{"compound": "B(SiH₃) → B + SiH₃ (gas phase)", "method": "CCSD(T)//ωB97X-D3(BJ)", "remark": "not checked against measurements; a structure keeps a stray imaginary mode", "bond cleavage energy at 0 K [eV]": 2.52}
{"compound": "amorphous Si3N4 with 4.3 F and 4.3 NH per nm²", "system": "etch step (*N)3SiF + HF(g) + H2O(g) → (*N)2SiF2 + *NH + H2O(g) (HF breaking the Si-N back bond, with H2O as the proton's relay), at the Si that starts bonded to F at 1.58, N at 1.73, N at 1.77 and N at 1.80 Å, whose 1.77 Å bond breaks, 1.16 nm² cell", "method": "transition-state theory on RPBE//r²SCAN+rVV10", "remark": "r2SCAN+rVV10 missed its lab check on barriers; its edge-sharing tetrahedra may be unusually reactive; one patch of a glass that a learned potential made; one site of one small amorphous model; the surface is metastable, as it has a lower form", "log10 of the forward rate constant (s⁻¹) at 25 °C, starting from the adsorbed reactant": -10.3, "log10 of the forward rate constant (s⁻¹) at 250 °C, starting from the adsorbed reactant": -1.0, "log10 of the forward rate constant (s⁻¹) at 600 °C, starting from the adsorbed reactant": 3.9}
{"compound": "amorphous HfO2 with 6.7 OH per nm²", "system": "reaction [C5H7O2]* + Ru(tmm)(CO)3 → [C5H7O2]Ru(tmm)(CO)2* + CO (Ru(tmm)(CO)3 = tricarbonyl(trimethylenemethane)ruthenium) at a full inhibitor layer of acetylacetone (enol) (bound by Hacac + OH* → C5H7O2* + H2O; 3.3 per nm²), 1.19 nm² cell", "method": "ωB97M-V//r²SCAN+rVV10", "remark": "not checked against measurements; one patch of a glass that a learned potential made", "transition-state energy referenced to the reactants at infinite separation [eV]": 1.55, "activation barrier from the adsorbed state [eV]": 2.16, "adsorbed-product state energy with respect to the isolated reactants [eV]": 1.10, "E(separated products) − E(separated reactants) [eV]": 1.12}
{"compound": "Sn substituting for S in free-standing monolayer 2H-WS₂", "method": "r²SCAN+rVV10", "remark": "such values missed their lab check", "transition level ε(+/0) measured from the VBM [eV]": 0.17, "transition level ε(+/0) measured down from the CBM [eV]": 1.80, "(+1/0) transition level referenced to vacuum [eV]": -5.78, "transition level ε(0/−) measured from the VBM [eV]": 1.38, "transition level ε(0/−) measured down from the CBM [eV]": 0.59, "(0/-1) transition level referenced to vacuum [eV]": -4.57}
{"compound": "diamond cubic Si", "system": "point defect Nᵢ, total magnetic moment 1 μB for q = 0 and 0 μB for q = -1, metastable configuration at q = 0", "method": "HISS", "remark": "such values missed their lab check", "emission bandwidth at 0 K for electron capture by a center of charge 0 [eV]": 0.13, "full width at half maximum of the emission band at 0 K for hole capture at charge -1 [eV]": 0.11}
{"compound": "O₂(ads) → 2 O(ads) on acac-covered Ru(0001) (2.5 ligands nm⁻²)", "system": "1.59 nm² cell, acac: acetylacetonate", "method": "harmonic transition-state theory on r²SCAN+rVV10//rev-vdW-DF2", "remark": "the same calculation in rev-vdW-DF2 missed its lab check on clean surfaces' barriers; an adsorbed state may be short-lived; the barrier may be far too high, as the top wasn't joined to the reactant; no saddle, as the path falls straight to the products", "log₁₀ of the forward rate constant kf (s⁻¹) at 200 °C": 9.0, "log₁₀ of the forward rate constant kf (s⁻¹) at 300 °C": 9.7, "log₁₀ of the forward rate constant kf (s⁻¹) at 400 °C": 10.2}
{"compound": "h-BN-like GaN with 33.3% Y substitution on the cation sublattice, layers constrained to be planar", "system": "lattice-matched in plane to wurtzite (0001), biaxially strained by +2%, one SQS supercell (Ga₃₂Y₁₆N₄₈)", "method": "r2SCAN meta-GGA", "remark": "the same calculation in HSE06 missed its lab check", "calculated bandgap energy (counting any defect levels) [eV]": 1.71}
{"compound": "V_Ni on NiSi(011) (MnP prototype, Si termination)", "system": "bulk-truncated surface, most stable termination", "method": "PBEsol + transition-state theory with r²SCAN vibrations", "remark": "the same calculation in r2SCAN missed its lab check on pure metals' adatoms; a lower path may exist; may not be converged with the cell's size", "decimal logarithm of the defect diffusivity in cm²/s for surface migration across [100] at 300 °C": -12.4, "log10 of the surface mass-transport diffusivity δD (cm³/s) at 100 °C across [100], stoichiometric crystal": -34.9, "log10 of the surface mass-transport diffusivity δD (cm³/s) at 300 °C across [100], stoichiometric crystal": -25.8, "log10 of the surface mass-transport diffusivity δD (cm³/s) at 400 °C across [100], stoichiometric crystal": -23.3}
{"compound": "amorphous Al2O3 with 7.2 OH per nm²", "system": "pinacolborane adsorbed, 1.11 nm² cell", "method": "transition-state theory on optB88-vdW//r²SCAN+rVV10", "remark": "not checked against measurements; includes a surface proton's move; one patch of a glass that a learned potential made; the slab has a lower form", "Arrhenius activation energy for molecular desorption (250 °C) [eV]": 1.20, "log10 of the first-order rate constant for molecular desorption in s⁻¹ at 150 °C": 4.1, "log10 of the first-order rate constant for molecular desorption in s⁻¹ at 250 °C": 6.9, "log10 of the first-order rate constant for molecular desorption in s⁻¹ at 350 °C": 8.7, "log10 of the first-order rate constant for molecular desorption in s⁻¹ at 450 °C": 10.0}
{"compound": "MoCl₅ on the (110) surface of molybdenum precovered with 5.3 chlorine atoms per nm²", "system": "surface cell area 1.12 nm²", "method": "rev-vdW-DF2", "remark": "the layer rearranges into a higher form than its reference, and a lower one may exist; it may split as it lands", "total net Bader charge summed over the adsorbate atoms [e]": -1.50, "change in work function due to adsorption [eV]": 0.95, "highest harmonic wavenumber of the adsorbate [cm-1]": 326}
{"compound": "gaseous InF3(OMe2)⁻", "system": "doublet, in loosely held pieces, anion of: (dimethyl ether)trifluoroindium", "method": "ωB97X-D3(BJ)", "Hirshfeld partial charge on indium [e]": 0.37, "charge on each fluorine atom by Hirshfeld partitioning [e]": -0.42, "Hirshfeld atomic spin population of indium": 0.78, "unpaired spin population on each fluorine from Hirshfeld analysis": 0.07}
{"compound": "atomic F coadsorbed with a pre-existing I adlayer (4.7 atoms nm⁻²) on Al-terminated RuAl(100)", "system": "surface cell area 1.07 nm²", "method": "rev-vdW-DF2", "remark": "this method missed its lab check on clean surfaces", "adsorbate binding energy (negative = attractive) [eV]": -5.53, "change in adsorption energy relative to the clean surface (positive = weaker binding) [eV]": 0.39}
{"compound": "amorphous multicomponent oxide with In, Ga and Zn cations in a mole ratio of 1:3:6", "system": "O atom (bonded to 1 In, 1 Ga and 2 Zn; 2.48 Å from the defect) at an O vacancy (charge +2; the missing O was bonded to 1 Ga and 3 Zn; nearest metals Zn at 2.0 Å, Zn at 2.5 Å, Zn at 2.7 Å, Ga at 2.8 Å and Ga at 3.1 Å)", "method": "HSE06 on r²SCAN geometries", "remark": "such values missed their lab check; a learned potential made the glass; includes a lasting rearrangement of the glass; the sign means little, as η is near 1", "¹⁷O quadrupolar coupling constant C_Q [MHz]": 1.74}
{"compound": "aqueous-phase reaction between H₂O₂ and GeCl(OH)₂(OGeH₃) forming GeCl(OH)₂(OOH) and GeH₃(OH)", "system": "1 molar in pure water, molecules treated as undissociated, explicit solvent omitted", "method": "ωB97M-V/SMD//B3LYP-D4", "remark": "checked against only a few measurements", "ΔG of reaction (25 °C) [kJ/mol]": 22.4, "electronic reaction energy [kJ/mol]": 26.3}
{"compound": "*Ti(C₂H₅)I₃ → *TiI₃ + *C₂H₅ on the Al-terminated (110) facet of Al₃Ti", "method": "harmonic transition-state theory on RPBE//rev-vdW-DF2", "remark": "the saddle has no imaginary mode on a rigid slab", "log₁₀ of the forward rate constant kf (s⁻¹) at 200 °C": 10.8, "log₁₀ of the forward rate constant kf (s⁻¹) at 300 °C": 11.3, "log₁₀ of the forward rate constant kf (s⁻¹) at 400 °C": 11.6, "log10 of the reverse reaction rate per site in s⁻¹ at unit coverages and 300 °C": 7.7}
{"compound": "HfO₂/SiO₂/(001) Si heterostructure", "system": "O atom (bonded to 1 Si at 1.66 Å and 1 Hf at 1.99 Å with an angle of 130°; 2.7 Å from the defect's centre; 2.6 Å into the amorphous SiO2 from the SiO2/HfO2 interface nearest the channel's lower face) at an O vacancy (charge 0; 2.2 Å into the amorphous SiO2 from the Si/SiO2 interface at the channel's lower face) in a stack", "method": "PBEsol ΔSCF on HSE06 geometries", "remark": "atoms' shifts narrowly missed their lab check; one small model of the interface", "ΔEB(O 1s) relative to the average inside the defect-free amorphous SiO₂ on the upper channel surface [eV]": -1.54, "initial-state part of the O 1s shift (relative to the mean line inside the amorphous SiO2 on the channel's upper face without the defect) [eV]": -0.68, "final-state (screening) part of the O 1s shift (relative to the mean line inside the amorphous SiO2 on the channel's upper face without the defect) [eV]": -0.86}